Within r²SCAN, LaO2 (space group P-1) is found to have a second-order elastic constant C24 of -11.9 GPa, a second-order elastic constant C25 of -3.4 GPa, a second-order elastic constant C26 of 15.4 GPa, a second-order elastic constant C34 of -0.1 GPa, a second-order elastic constant C35 of -13.0 GPa and a second-order elastic constant C36 of 10.6 GPa. Within r²SCAN+U, FeInGaF6 (space group C2) is found to have a second-order elastic constant C44 of 10.2 GPa, a second-order elastic constant C55 of 9.7 GPa, a second-order elastic constant C66 of 2.1 GPa, a second-order elastic constant C15 of -3.7 GPa, a second-order elastic constant C25 of 3.9 GPa and a second-order elastic constant C35 of 0.1 GPa. Within r²SCAN, LaPdSi2 (space group Cmcm) is found to have a second-order elastic constant C44 of 67.1 GPa, a second-order elastic constant C55 of 50.1 GPa and a second-order elastic constant C66 of 64.1 GPa. Within r²SCAN+rVV10, Rb2MnP2S6 (space group P2_1/c) is found to have a second-order elastic constant C46 of 1.2 GPa. Within r²SCAN, LaFe3Al9 (space group C2/m) is found to have a second-order elastic constant C11 of 234 GPa, a second-order elastic constant C12 of 48.7 GPa, a second-order elastic constant C13 of 43.8 GPa, a second-order elastic constant C22 of 185 GPa, a second-order elastic constant C23 of 63.7 GPa and a second-order elastic constant C33 of 214 GPa. Heusler Pd2TiSn (space group Fm-3m) was studied in r²SCAN (remark: elastically unstable), where its second-order elastic constant C11 equals 150 GPa, its second-order elastic constant C12 equals 169 GPa and its second-order elastic constant C44 equals 71.6 GPa. Ba2ZnSb (space group Amm2) was studied in r²SCAN+rVV10, where its second-order elastic constant C11 equals 42.6 GPa, its second-order elastic constant C12 equals 21.4 GPa, its second-order elastic constant C13 equals 16.3 GPa, its second-order elastic constant C22 equals 51.3 GPa, its second-order elastic constant C23 equals 20.4 GPa and its second-order elastic constant C33 equals 50.7 GPa. Within r²SCAN+rVV10, BaLaMn2Se5 (space group P4/mmm) is found to have a second-order elastic constant C11 of 94.5 GPa, a second-order elastic constant C12 of 74.0 GPa, a second-order elastic constant C13 of 25.5 GPa, a second-order elastic constant C33 of 66.8 GPa, a second-order elastic constant C44 of 10.4 GPa and a second-order elastic constant C66 of 33.4 GPa. Y5RhAu2 (space group Pbam) was studied in r²SCAN, where its second-order elastic constant C44 equals 28.4 GPa, its second-order elastic constant C55 equals 29.6 GPa and its second-order elastic constant C66 equals 23.3 GPa. Within r²SCAN, CaCu3Ga2Ru2O12 (space group C2/m) is found to have a second-order elastic constant C46 of -2.3 GPa. Within r²SCAN, BaLa(BO3)2 (space group R-3) is found to have a second-order elastic constant C15 of -4.2 GPa. CuZn2Ga8 (space group P4/mmm) was studied in r²SCAN (remark: elastically unstable), where its second-order elastic constant C11 equals 84.3 GPa, its second-order elastic constant C12 equals 66.1 GPa, its second-order elastic constant C13 equals 58.4 GPa, its second-order elastic constant C33 equals 96.0 GPa, its second-order elastic constant C44 equals -6.6 GPa and its second-order elastic constant C66 equals 11.7 GPa. Within r²SCAN+U, Zn2CrV3O8 (space group R-3) is found to have a second-order elastic constant C11 of 298 GPa, a second-order elastic constant C12 of 146 GPa, a second-order elastic constant C13 of 134 GPa, a second-order elastic constant C33 of 299 GPa, a second-order elastic constant C44 of 64.5 GPa and a second-order elastic constant C14 of 12.7 GPa. Within r²SCAN, V6GaP (space group Pm-3) is found to have a second-order elastic constant C11 of 351 GPa, a second-order elastic constant C12 of 124 GPa and a second-order elastic constant C44 of 78.6 GPa. roubaultite (Cu2U3O8(CO3)2(OH)2·4H2O) was studied in r²SCAN+rVV10, where its second-order elastic constant C44 equals 44.2 GPa, its second-order elastic constant C55 equals 24.5 GPa, its second-order elastic constant C66 equals 26.7 GPa, its second-order elastic constant C14 equals 17.2 GPa, its second-order elastic constant C15 equals 11.9 GPa and its second-order elastic constant C16 equals 5.1 GPa. Within r²SCAN+U+rVV10, ZnCr2F12 (space group P-1) is found to have a second-order elastic constant C24 of 2.0 GPa, a second-order elastic constant C25 of 1.1 GPa, a second-order elastic constant C26 of -2.9 GPa, a second-order elastic constant C34 of -0.3 GPa, a second-order elastic constant C35 of -2.0 GPa and a second-order elastic constant C36 of -2.5 GPa.